{"compound": "HfO₂, tetragonal, S.G. P42/nmc, cation sites 3.12% Sr and 6.25% Nb", "system": "stress-free, one quasi-random Hf29Nb2SrO64 cell", "method": "r²SCAN+rVV10", "remark": "the tetragonal cell is distorted, and is tetragonal only on average", "mean Bader charge on Nb atoms [e]": 2.87, "mean Bader charge on Hf atoms [e]": 2.74, "mean Bader charge on Sr atoms [e]": 1.59, "mean Bader charge on O atoms [e]": -1.36}